Calculations on Hf2ZrTaCo8 (R3m) with r²SCAN yield an incompressibility of 191 GPa.

With r2SCAN+rVV10, we obtain for La5NSn2Te (P4/mmm) an incompressibility of 62 GPa.

Calculations on LaMnO6SnSr (P1) with r2SCAN+U yield an incompressibility of 151 GPa.

With r²SCAN, we obtain for ScPd5Al (P4/mmm) an incompressibility of 151 GPa.

Calculations on Sc2GeSe4 (Fd-3m) with r2SCAN+rVV10 yield an incompressibility of 57 GPa.

Calculations on Y8ZnTe4Se3 (R-3m) with r2SCAN+rVV10 yield an incompressibility of 69 GPa.

Calculations on La3In (P63/mmc) with r²SCAN yield an incompressibility of 37 GPa.

With r²SCAN, we obtain for IrMoTi3 (Cmcm) an incompressibility of 179 GPa.

With r²SCAN, we obtain for DyAgSn (P63mc) an incompressibility of 80 GPa.

With r²SCAN, we obtain for Ti4NbGa3 (I4/mmm) an incompressibility of 133 GPa.

With r2SCAN+rVV10, we obtain for vacancy-ordered double perovskite I6PtRb2 an incompressibility of 16 GPa.

With r²SCAN, we obtain for Al2CePt (Cmcm) an incompressibility of 83 GPa.

Calculations on AlGe3Y2 (Pnma) with r²SCAN yield an incompressibility of 78 GPa.

Calculations on C4H2Cl2N2 (P21/c) with r2SCAN+rVV10 yield an incompressibility of 12 GPa.

Calculations on H2PdZr2 (I4/mmm) with r²SCAN yield an incompressibility of 139 GPa.

With r²SCAN, we obtain for CoFeIrNi (Pmmm) an incompressibility of 219 GPa.